Computed values

DD-r2SCANH with spin-orbit coupling gives BaBr2F8 (barium tetrafluoridobromate(III)) (I-4, no. 82) a calculated band gap of 7.70 eV.
r2SCANh gives AlZr3Ti5WO20 (P-1, no. 2) a calculated band gap of 1.82 eV.
r²SCAN predicts that Pm29CdN29S (C2/m, no. 12) (remark: 4f levels left out) has a calculated band gap of 0.42 eV.
HSE06 predicts that LiGdHg10Se4S8 (Pc, no. 7) has a calculated band gap of 0.81 eV.
GW (G0W0 from r2SCAN) predicts that La2WO6 (I41/acd) (start: r²SCAN) has a calculated band gap of 5.58 eV.
G0W0 with spin-orbit coupling gives ZnGaAsTe (Pmn2_1, no. 31) a calculated band gap of 1.49 eV.
HSE06 predicts that CuHgSiPS2 (C2/m, no. 12) has a calculated band gap of 0.78 eV.
HSE06 gives the aluminum chromium vanadium oxide AlCrV2O6 (Ibca, no. 73) a calculated band gap of 2.77 eV.
HSE06 gives tetragonal scheelite BiVO4 (I41/a) a calculated band gap of 3.41 eV.
HSE06 predicts that Li2CdSiS4 (Pmn2_1, no. 31) has a calculated band gap of 3.93 eV. When Li2CdSiS4 (Pmn21) is measured, the band gap is 3.76 eV (orthorhombic).
HSE06 gives ZnIn2GeN4 (I-42m, no. 121) a calculated band gap of 1.53 eV.
HSE06 predicts that (NH4)2C2O4·H2O (Pba2) has a calculated band gap of 4.96 eV.